1. La4AuZn2Al [C2/m]: DFT-HSE06 calculated VBM–CBM gap 0.00 eV
2. CuAgC8N6 [Cm]: r2SCAN+D3(BJ) (remark: doubtful: it relaxed to a cell whose proportions differ from the given one's by over 8%) calculated VBM–CBM gap 2.98 eV
3. LiYI2Br2 [P2/m]: DFT (LDA) calculated VBM–CBM gap 2.21 eV
4. MgZnSSe [P63mc], (10-10) surface, 10.4 Å film: DFT-HSE06 calculated VBM–CBM gap 2.90 eV
5. Co2TlSe2 [I4/mmm]: DFT-HSE06 calculated VBM–CBM gap 0.00 eV
6. Ti3Cu2Ga [P4/mmm], (110) surface, 3.9 Å thick film: DFT (LDA) calculated VBM–CBM gap 0.00 eV
7. PuGe3 [Pm-3m], (111) surface, 4.8 Å thick film: PBEsol+D3(BJ) (remark: not the ground state) calculated VBM–CBM gap 0.00 eV
8. ScAuAgGa [F-43m]: DFT-HSE06 calculated VBM–CBM gap 0.00 eV
9. Y6S3Te2Se4 [P1]: evGW0@r2SCAN calculated VBM–CBM gap 2.92 eV
10. Ga2BN3 [Amm2]: DD-r2SCANH calculated VBM–CBM gap 4.21 eV
11. Pb4SSe3 [C2/m], (010) surface, 8.6 Å film: HISS calculated VBM–CBM gap 1.91 eV
12. Li2NbO3 [C2/m], (010) surface, 8.8 Å film: DFT-HSE06 calculated VBM–CBM gap 2.39 eV
13. BaIr4Si4 [I4/m]: vdW-DF3-opt2 calculated VBM–CBM gap 0.00 eV
14. RhCu5 [Pm]: optPBE-vdW calculated VBM–CBM gap 0.00 eV
15. AuAsO3 [C2/m], (100) surface, 4.8 Å film: HISS+SOC calculated VBM–CBM gap 2.92 eV
16. In3Ga2As2Sb3 [C2]: N12 calculated VBM–CBM gap 0.00 eV
17. Ag2AlGaS4 [I-4]: HSE06@PBE calculated VBM–CBM gap 2.69 eV
18. V4C3 [R-3m], (11-20) surface, 5.8 Å thick film: DFT-HSE06 calculated VBM–CBM gap 0.00 eV
19. Ba2CuZn [Amm2], (110) surface, 9.8 Å film: DFT-PBEsol calculated VBM–CBM gap 0.00 eV
20. AsNbO4 [P-1], isolated sheet, 1L: HSE06+D3 calculated VBM–CBM gap 4.33 eV
21. AlGaPbBr6 [R3]: DD-r2SCANH calculated VBM–CBM gap 4.53 eV
22. LaCoC [P21/c], (010) surface, 9.4 Å thick film: DFT-HSE06 calculated VBM–CBM gap 0.00 eV
23. CaIrNiP2 [I-4m2]: DFT-r2SCAN calculated VBM–CBM gap 0.00 eV
24. HfPt2S3Se3 [Cm], isolated sheet, number of layers: 3: optB86b-vdW calculated VBM–CBM gap 0.26 eV